DFT-PBEsol gives Fe_Rh in cubic Laves phase LaRh2 (substitution level 1/16) a spin polarization P close to the Fermi level of -14.49 %, a M_tot per cell of 2.588 μ_B and a largest local magnetic moment (spin contribution) of 2.538 μ_B.

r²SCAN+rVV10 predicts that the (0001) face of Ni3Fe (space group P63/mmc) (6.0 Å thick) (remark: doubtful) has a spin polarization P close to the Fermi level of -69.05 %.

DFT-PBEsol gives a neutral Ga interstitial in YCo3Ga2 (space group P6/mmm) (36-atom cell) (remark: doubtful) a spin polarization P close to the Fermi level of -31.29 %, a M_tot per cell of 6.907 μ_B and a largest local magnetic moment (spin contribution) of 0.691 μ_B.

optB86b-vdW predicts that Pt substituting for Ru in NbRuCoAg (space group Pmmm) (25% Pt) (remark: doubtful: the average over energy may be far from the value at the Fermi level itself, and can even change the other way) has a spin polarization P close to the Fermi level of -21.92 %.

DFT-PBEsol gives neutral He_i in Ba2Cu2CoO2S2 (space group I4/mmm) (periodic cell with 36 atoms) (remark: doubtful) a spin polarization P close to the Fermi level of -63.74 % and a M_tot per cell of 7.989 μ_B.

MS-B86bl gives a sheet of VSe5 (space group Cmcm) (1 layer) a spin polarization P close to the Fermi level of 41.01 % and a largest local magnetic moment (spin contribution) of 1.264 μ_B.

DFT-r2SCAN predicts that the (001) surface of Sc5TiIn6 (space group Immm) (19.9 Å film) (remark: doubtful) has a spin polarization P close to the Fermi level of 30.74 %.

optB88-vdW predicts that γ′-Ni3Al (space group Pm-3m) (remark: doubtful: the average over energy may be far from the value at the Fermi level itself, and can even change the other way) has a spin polarization P close to the Fermi level of -23.52 %.

DFT-HSE06 gives the (010) face of CoCu5Al4 (space group C2/m) (4.0 Å thick) a spin polarization P close to the Fermi level of 0.28 % and a largest local magnetic moment (spin contribution) of 1.903 μ_B.

DFT-PBEsol gives NiAl2O4 (space group Fd-3m) a spin polarization P close to the Fermi level of -99.96 %, a Voigt–Reuss–Hill shear modulus of 53.23 GPa, a polycrystalline Young's modulus (Hill) of 147.0 GPa, a stiffness matrix element C11 of 234.0 GPa, a stiffness matrix element C12 of 190.2 GPa and a stiffness matrix element C44 of 94.98 GPa.

DFT-PBEsol predicts that the (001) face of Eu5Pd2 (space group C2/c) (3.8 Å thick) has a spin polarization P close to the Fermi level of 78.04 % and a largest local magnetic moment (spin contribution) of 6.924 μ_B.

DFT-HSE06 predicts that the (001) face of MnCu2Zn6 (space group C2/m) (11.3 Å thick) (remark: not the ground state; doubtful) has a spin polarization P close to the Fermi level of -10.21 %.

DFT-r2SCAN predicts that Mn4GaGe (space group Cmcm) has a spin polarization P close to the Fermi level of -40.51 % and a largest local magnetic moment (spin contribution) of 3.950 μ_B.

MS1 gives Mg4MnNi7 (space group C2221) (intermediate pair configuration) (remark: doubtful) a spin polarization P close to the Fermi level of 4.17 % and a M_tot per cell of 8.106 μ_B.

DFT-r2SCAN gives Pt substituting for Co in C15 HfCo2 (space group Fd-3m) (1 in 16) (remark: doubtful: two programs disagree under PBEsol) a spin polarization P close to the Fermi level of -29.75 %, a M_tot per cell of 15.87 μ_B and a largest local magnetic moment (spin contribution) of 1.366 μ_B.

DFT-PBEsol gives Bi_Si (site 1 of 3) in VNi2Si3 (space group P-4m2) (dopant: Bi, 8.33%) a spin polarization P close to the Fermi level of 9.02 %.

v2-sregTM predicts that NaOsOCl4 (space group C2/m) (remark: doubtful) has a spin polarization P close to the Fermi level of -57.26 % and a largest local magnetic moment (spin contribution) of 0.624 μ_B.

DFT-r2SCAN gives CoPtO4 (space group I41md) (remark: doubtful) a spin polarization P close to the Fermi level of -44.58 %.

r²SCAN+rVV10 gives Ga_Au (13-fold site) in Ni3Au4 (space group I4/mmm) (substitution level 1/20) (remark: doubtful) a spin polarization P close to the Fermi level of -3.46 %.

HSE12s gives the (100) surface of VSiSb (space group P4/nmm) (5.3 Å film) a spin polarization P close to the Fermi level of -9.80 % and a largest local magnetic moment (spin contribution) of 2.307 μ_B.

r²SCAN+rVV10 gives Cl_F in Fr2CuF6 (space group Fm-3m) (substitution level 1/24) a spin polarization P close to the Fermi level of 87.69 %, a M_tot per cell of 4 μ_B and a largest local magnetic moment (spin contribution) of 0.586 μ_B.

DFT-HSE06 gives neutral Li_i in half-Heusler ErAuSn (space group F-43m) (periodic cell with 24 atoms) a spin polarization P close to the Fermi level of 7.35 %, a M_tot per cell of 24.23 μ_B and a largest local magnetic moment (spin contribution) of 3.026 μ_B.

DFT (LDA) predicts that Ba3Hf2VO9 (space group P-3m1) has a spin polarization P close to the Fermi level of 90.08 % and a largest local magnetic moment (spin contribution) of 0.889 μ_B.

DFT-HSE06 predicts that F substituting for O in CrSnO2 (space group R-3m) (1 in 14) has a spin polarization P close to the Fermi level of 2.21 %, a M_tot per cell of 20.77 μ_B and a largest local magnetic moment (spin contribution) of 2.668 μ_B.

DFT-PBEsol predicts that Pt substituting for Ni (8-fold site) in YbNi5 (space group P6/mmm) (1 in 30) has a spin polarization P close to the Fermi level of -40.33 % and a largest local magnetic moment (spin contribution) of 0.467 μ_B.

mBEEF gives As substituting for Te (next to 2 Mn and 1 Ti) in a sheet of Ti2MnTe6 (1 in 18) (remark: doubtful) a spin polarization P close to the Fermi level of 34.99 % and a M_tot per cell of 9.639 μ_B.

DFT-r2SCAN gives Ni substituting for V in MgVGaO4 (space group Imma) (1 in 4) a spin polarization P close to the Fermi level of 100 %, a M_tot per cell of 7 μ_B and a largest local magnetic moment (spin contribution) of 1.653 μ_B.

MS-B86bl gives a Na atom occupying a Co lattice site in γ′-TaCo$_{3}$ (1 in 24) a spin polarization P close to the Fermi level of -5.83 %, a M_tot per cell of 5.131 μ_B and a largest local magnetic moment (spin contribution) of 0.801 μ_B.

HSE12s gives the (101) face of FeAuZn (space group P4/nmm) (11.3 Å thick) (remark: doubtful) a spin polarization P close to the Fermi level of -13.94 %.

BEEF-vdW predicts that a (110)-cut slab of Ti2VSn (~12 Å thick, indexed on the ordered crystal's axes, outermost Sn replaced by Si) has a spin polarization P close to the Fermi level of -14.26 % and a largest local magnetic moment (spin contribution) of 1.431 μ_B.

DFT-PBEsol gives the (11-20) face of FeCo4Ni (space group P3m1) (3.7 Å thick) (remark: doubtful) a spin polarization P close to the Fermi level of -72.19 %.

DFT-r2SCAN gives the (010) face of WCrO4 (space group Cmmm) (13.4 Å thick) (remark: not the ground state; doubtful) a spin polarization P close to the Fermi level of 34.26 %.